Calculations on Si$_{2}$H$_{6}$ on the clean rutile TiO$_{2}$(110) surface (coverage 0.87 × 10¹⁴ cm⁻², molecular state) with r2SCAN+rVV10 (remark: at best metastable, as a reacted form is lower in r2SCAN+rVV10) yield a shortest H-Ti bond length between adsorbate and surface of 2.24 Å, a largest change in silicon-hydrogen bond length on adsorption of 0.011 Å and a largest change in Si-Si bond length on adsorption of -0.003 Å.
With TASK on r2SCAN+rVV10 geometries, we obtain for HfS2 (P-3m1) with Cl on 5.56% of the S sites (1.7×10²¹ cm⁻³) (bulk layered crystal, periodic array of neutral dopants, at the undoped r2SCAN+rVV10 lattice, no spin-orbit coupling) (remark: not checked against measurements) a band velocity renormalization v/v$_{undoped}$ at the Fermi surface (corrected for Brillouin-zone folding) of 0.93, a spectral weight of the unfolded band at the Fermi surface of 96 %, a Cl character of the band at the Fermi surface of 0.8 % and a wavefunction weight of the undoped band on the replaced atom at k$_{F}$ of 1.4 %.
With HSE06 on r2SCAN geometries, we obtain for a Ga atom (bonded to 4 O; 3.97 Å from the defect) at an O vacancy holding one H (charge +1; as H on metal; the missing O was bonded to 1 In and 2 Ga; nearest metals Ga at 1.9 Å, In at 2.2 Å, Ga at 2.3 Å, Ga at 3.1 Å and Ga at 3.7 Å) in amorphous InGaO_x (In/Ga = 1/2) (remark: such values missed their lab check; a learned potential made the glass) a ⁷¹Ga quadrupolar coupling constant C_Q of 6.7 MHz.
With r2SCAN+rVV10 on rev-vdW-DF2 geometries, we obtain for an ordered monolayer of the aminosilane C15H35NSi (O-H* + R-SiMe2(NMe2) → O-SiMe2R* + HNMe2, R = undecyl) on 4H-SiC(0001), with one OH on each top Si atom (2.44 molecules per nm², 1 per cell) (remark: not checked against measurements; on the hexagonally stacked one of this polytype's two terraces) an average reaction energy per adsorbate (uncoated surface and gas as reference, negative = favourable) of -0.91 eV.
With HSE06 band edges on the r2SCAN+rVV10 line-up, we obtain for the Ir(111)/wz-Ga$_{0.67}$Sc$_{0.33}$N(0001)/Ir(111) heterostructure under short-circuit conditions (MFM stack with abrupt interfaces, single-domain FE of 8 cation layers, lower-fraction cation in ordered zigzag chains, FCC iridium strained to the FE lattice) (remark: this method missed its lab check) a Φ$_{n}$ (P pointing away from the interface) of 2.11 eV, a Φ$_{n}$ (P pointing toward the interface) of 2.61 eV, a hole injection barrier at the electrode from which the polarization points away of 2.22 eV and a depth of the valence-band maximum below the electrode Fermi level (P toward the interface) of 1.72 eV.
Calculations on an ordered monolayer of the thiol C10H5F17S (R-SH → RS* + ½ H2, R = 1H,1H,2H,2H-perfluorodecyl) on bare Cu(110) surface (surface density 3.72 molecules per nm², 2 in each cell) with r2SCAN+rVV10 on rev-vdW-DF2 geometries (remark: not checked against measurements) yield a bare-substrate work function of 4.56 eV.
Calculations on the aqueous cleavage of the Si-C bond of SiF$_{3}$-C$_{6}$H$_{5}$ (a cluster model of a low-k film, as made or after a plasma) by water (extra explicit H2O: 3, medium: pure water, path: associative, not the lowest found) with ωB97M-V/C-PCM//B3LYP-D4 (remark: this method missed its lab check) yield an effective activation Gibbs energy at 25 °C (maximum rise above the lowest preceding minimum, reactants included) of 129.7 kJ/mol.
With ωB97M-V/SMD//B3LYP-D4, we obtain for the aqueous cleavage of the Si-H bond of Si-H at a corner of a ten-atom cage cut from silicon and capped with H, as on a (111) face (a cluster model of silicon) by NH2O⁻ (3 further explicit waters, etchant at 1 mol/L, associative path) (remark: this method missed its lab check) a Gibbs free energy of the reactant complex relative to the separated reactants at 25 °C of 22.8 kJ/mol, a G(TS1) − G(separated reactants) for Si–O formation at 25 °C of 32.2 kJ/mol, a ΔG(INT1, adduct) at 25 °C relative to separated reactants of 2.8 kJ/mol, a free energy of the second transition state (Si–H bond breaking) relative to the isolated reactants at 25 °C of 102.2 kJ/mol, a Gibbs free energy change at 25 °C from the separated reactants to the second intermediate, with the bond broken and a new group bonded to the central atom of 73.7 kJ/mol and a Gibbs free energy change at 25 °C from the isolated reactants to the third transition state (transfer of hydrogen) of 83.7 kJ/mol.
With LAK on r2SCAN geometries, we obtain for an O atom (bonded to 3 Ga; 3.76 Å from the defect) at an O vacancy holding two H (charge +2; as one H on metal and a hydroxyl; the missing O was bonded to 3 Ga; nearest metals Ga at 1.7 Å, Ga at 2.1 Å, Ga at 2.9 Å, Ga at 3.3 Å and Ga at 3.4 Å) in non-crystalline Ga$_{2}$O$_{3}$ (remark: such values missed their lab check; a learned potential made the glass) an oxygen-17 quadrupolar coupling C_Q of 4.38 MHz.
Calculations on Zn at the Σ3 (111)[1-10] symmetric tilt grain boundary (coherent twin) in fcc Rh (substituting for Rh, 1.33 solute atoms per nm²) with r2SCAN + Landauer transport (remark: this method missed its lab check on pure metals' clean boundaries; may not be converged) yield a ΔRA relative to the clean boundary of 0.0751 fΩ m², an ASR (area-specific resistance) of 0.149 fΩ m², an average electron reflection coefficient of 24.8 % and a Landauer conductance divided by cross-sectional area of 1.665 ×10¹⁵ S/m².
With HSE06 hybrid DFT, we obtain for interstitial H in the SiO$_{2}$/Ge(001) interface region (5.6 Å from interface 2 in a-SiO$_{2}$, bonded to 1 O for q = +1 and to 1 Si for q = -1) (remark: one site in one model; a metastable level; this method missed its lab check) an E$_{t}$ − E$_{v}$ (0/-1), Ge of 0.00 eV, a (0/-1) charge transition level below the CBM of Ge of 0.67 eV, a trap energy E$_{T}$ − E$_{V}$ for the 0/-1 transition, with respect to the a-SiO$_{2}$ valence band of 3.60 eV and a depth of the (0/-1) defect level below the conduction band edge of amorphous SiO$_{2}$ of 3.87 eV.
Calculations on Pb on In's site in zinc-blende InSb in F-43m (with the pure elements as reservoirs) with rev-vdW-DF2 with HSE06 band edges (remark: an unsure finite-size correction; not checked against measurements) yield a formation energy ΔE$_{f}$ with the Fermi level at the center of the bandgap of 0.68 eV and a preferred defect charge q with the electron chemical potential at mid-gap of 1 e.